formula; space group; method; remark; mixing energy relative to Cs₂TeI₆ and Cs₂TeCl₆ in the Fm3̄m structure [meV atom⁻¹]
Cs₂TeICl₅; I4mm, #107; r²SCAN; doubtful: the cell and its end members may not have kept one structure; 17.32